Simulation summary

| Crystal | System | Theory | Remark | Result |
|---|---|---|---|---|
| amorphous In-Ga-Zn oxide (In:Ga:Zn = 1:3:2) | 96 O atoms, defect-free, quenched sample 6 | r²SCAN | not checked against measurements; a learned potential made the glass | mean initial-state O 1s binding-energy shift (of the 11 bonded to 1 In and 2 Ga, relative to the mean of all) -0.01 eV; mean initial-state O 1s binding-energy shift (of the 3 bonded to 1 In, 2 Ga and 1 Zn, relative to the mean of all) 0.16 eV; mean initial-state O 1s binding-energy shift (of the 10 bonded to 1 In, 1 Ga and 1 Zn, relative to the mean of all) -0.20 eV; mean initial-state O 1s binding-energy shift (of the 12 bonded to 1 In, 1 Ga and 2 Zn, relative to the mean of all) 0.10 eV |
| amorphous indium gallium zinc oxide with an atomic ratio of In:Ga:Zn = 1:4:1 | 13 O atoms (those within 4 Å of the defect) at interstitial H (charge -1; as H on metal; nearest metals Ga at 1.7 Å, Zn at 1.8 Å, Ga at 2.8 Å, Ga at 3.0 Å and Ga at 3.1 Å) | r²SCAN | not checked against measurements; a learned potential made the glass; usually not the lowest form at this charge; without the cell's charged background, about 0.2 eV higher per unit of positive charge | mean initial-state O 1s binding-energy shift (relative to the same atoms without the defect) -0.22 eV |
| amorphous gallium-zinc oxide (1:5 Ga:Zn) | 11 O atoms (those within 4 Å of the defect) at interstitial H (charge -1; as H on metal; nearest metals Zn at 1.5 Å, Zn at 2.0 Å, Zn at 2.7 Å, Zn at 2.8 Å and Zn at 3.0 Å) | r²SCAN | not checked against measurements; a learned potential made the glass; usually not the lowest form at this charge; without the cell's charged background, about 0.2 eV higher per unit of positive charge | mean initial-state O 1s binding-energy shift (relative to the same atoms without the defect) -0.11 eV |
| amorphous indium gallium zinc oxide with an atomic ratio of In:Ga:Zn = 1:3:6 | 11 O atoms (those within 4 Å of the defect) at interstitial H (charge -1; as H on metal; nearest metals Zn at 1.7 Å, Zn at 1.8 Å, Zn at 1.9 Å, Zn at 2.4 Å and Ga at 3.1 Å) | r²SCAN | not checked against measurements; a learned potential made the glass; usually not the lowest form at this charge; includes a lasting rearrangement of the glass; without the cell's charged background, about 0.2 eV higher per unit of positive charge | mean initial-state O 1s binding-energy shift (relative to the same atoms without the defect) -0.14 eV |
| amorphous indium gallium zinc oxide with an atomic ratio of In:Ga:Zn = 5:1:3 | 12 O atoms (those within 4 Å of the defect) at an O vacancy holding one H (charge +1; as H on metal; the missing O was bonded to 4 In; nearest metals In at 2.0 Å, In at 2.0 Å, In at 2.3 Å, In at 3.6 Å and In at 3.6 Å) | r²SCAN | not checked against measurements; a learned potential made the glass; without the cell's charged background, about 0.2 eV higher per unit of positive charge | mean initial-state O 1s binding-energy shift (relative to the same atoms without the defect) 0.06 eV |
| amorphous indium gallium zinc oxide with an atomic ratio of In:Ga:Zn = 10:1:1 | 13 non-hydroxyl O atoms (those within 4 Å of the defect) at interstitial H (charge -1; as a hydroxyl; nearest metals Ga at 2.5 Å, In at 2.7 Å, In at 2.9 Å, In at 2.9 Å and In at 2.9 Å) | r²SCAN | not checked against measurements; a learned potential made the glass; metals trap two of the electrons, and in HSE06 such forms are almost never as stable as charge +1; without the cell's charged background, about 0.2 eV higher per unit of positive charge | mean initial-state O 1s binding-energy shift (relative to the same atoms without the defect) -0.02 eV |
| amorphous InGaZnO4 | 13 non-hydroxyl O atoms (those within 4 Å of the defect) at interstitial H (charge +1; as a hydroxyl; nearest metals In at 2.5 Å, Zn at 2.5 Å, Zn at 2.5 Å, Ga at 2.8 Å and Zn at 3.1 Å) | r²SCAN | not checked against measurements; a learned potential made the glass; without the cell's charged background, about 0.2 eV higher per unit of positive charge | mean initial-state O 1s binding-energy shift (relative to the same atoms without the defect) 0.13 eV |
| amorphous indium gallium zinc oxide with an atomic ratio of In:Ga:Zn = 2:3:1 | 11 non-hydroxyl O atoms (those within 4 Å of the defect) at interstitial H (charge -1; as a hydroxyl; nearest metals Ga at 2.3 Å, Zn at 2.5 Å, Zn at 2.8 Å, Ga at 2.9 Å and In at 2.9 Å) | r²SCAN | not checked against measurements; a learned potential made the glass; it may ionize in a larger cell; metals trap two of the electrons, and in HSE06 such forms are almost never as stable as charge +1; without the cell's charged background, about 0.2 eV higher per unit of positive charge | mean initial-state O 1s binding-energy shift (relative to the same atoms without the defect) -0.09 eV |
| amorphous indium gallium zinc oxide with an atomic ratio of In:Ga:Zn = 3:2:1 | 12 O atoms (those within 4 Å of the defect) at an O vacancy (charge +2; the missing O was bonded to 1 In, 2 Ga and 1 Zn; nearest metals In at 2.3 Å, Zn at 2.4 Å, Ga at 2.6 Å, Ga at 2.7 Å and Ga at 3.1 Å) | r²SCAN | not checked against measurements; a learned potential made the glass; without the cell's charged background, about 0.2 eV higher per unit of positive charge | mean initial-state O 1s binding-energy shift (relative to the same atoms without the defect) 0.03 eV |
| amorphous indium-gallium oxide (2:1 In:Ga) | 14 O atoms (those within 4 Å of the defect) at an O vacancy holding one H (charge +1; as H on metal; the missing O was bonded to 4 In; nearest metals In at 2.2 Å, In at 2.2 Å, In at 2.4 Å, In at 2.6 Å and In at 3.6 Å) | r²SCAN | not checked against measurements; a learned potential made the glass; without the cell's charged background, about 0.2 eV higher per unit of positive charge | mean initial-state O 1s binding-energy shift (relative to the same atoms without the defect) 0.15 eV |
| amorphous indium gallium zinc oxide with an atomic ratio of In:Ga:Zn = 4:1:1 | 15 O atoms (those within 4 Å of the defect) at an O vacancy holding two H (charge 0; as two H on metals; the missing O was bonded to 4 In; nearest metals In at 2.1 Å, In at 2.2 Å, In at 2.3 Å, In at 2.4 Å and Ga at 3.2 Å) | r²SCAN | not checked against measurements; a learned potential made the glass | mean initial-state O 1s binding-energy shift (relative to the same atoms without the defect) 0.02 eV |
| amorphous indium gallium zinc oxide with an atomic ratio of In:Ga:Zn = 1:2:1 | 13 non-hydroxyl O atoms (those within 4 Å of the defect) at interstitial H (charge +1; as a hydroxyl; nearest metals Ga at 2.4 Å, Ga at 2.4 Å, Zn at 2.6 Å, Zn at 2.7 Å and In at 2.8 Å) | r²SCAN | not checked against measurements; a learned potential made the glass; without the cell's charged background, about 0.2 eV higher per unit of positive charge | mean initial-state O 1s binding-energy shift (relative to the same atoms without the defect) 0.12 eV |